Computed values

Compound, Symmetry, Case, Method, Remark, Result
K2NiF4-type Ca2GeO4, -, uniaxial strain ε = +0.5% along [110], PET-OMAD-S+D3(BJ) (machine-learned potential), -, strain-induced change in total energy 0.190 meV atom⁻¹; σ_uniaxial (tensile > 0) 1.084 GPa
orthorhombic NbPdSi, Pnma, uniaxial strain ε = +2% along [100], PET-MAD-S 1.6 (machine-learned potential), -, strain-induced change in total energy 2.959 meV atom⁻¹; σ_uniaxial (tensile > 0) 3.140 GPa
orthorhombic CoNi3Si8, Cmmm, "(010) biaxial strain, ε = +1.5%", GFN1-xTB (tight binding), -, strain-induced change in total energy 1.429 meV atom⁻¹; ⟨σ_∥⟩ (tension positive) 0.874 GPa
tetragonal Fe5NiPd3Pt, P4mm, -1.5% biaxial (100) strain at constant perpendicular cell length, DFT-PBEsol, doubtful, strain-induced change in total energy 9.489 meV atom⁻¹
stannite-type Cu2HgSnTe4, -, uniaxial strain ε = -2.4% along [001], DFT-r2SCAN, -, strain-induced change in total energy 1.910 meV atom⁻¹; σ_uniaxial (tensile > 0) -0.801 GPa
TaRu8, I4/mmm, +0.5% uniaxial strain along [001], GFN1-xTB (tight binding), -, strain-induced change in total energy 0.479 meV atom⁻¹; σ_uniaxial (tensile > 0) 1.390 GPa
Zr3TiSe4, Fdd2, "-2.4% biaxial strain in the (100) plane, other dimensions held", PET-OMAD-S (machine-learned potential), -, strain-induced change in total energy 21.06 meV atom⁻¹; ⟨σ_∥⟩ (tension positive) -7.979 GPa
AlB5N6, P3m1, -1.2% biaxial strain in the (10-10) plane, DFT-r2SCAN, -, strain-induced change in total energy 5.796 meV atom⁻¹; ⟨σ_∥⟩ (tension positive) -11.36 GPa